TlPb2Nb3O10 [Pmc21]
functional: DFT-r2SCAN
V/N: 15.0 Å³/atom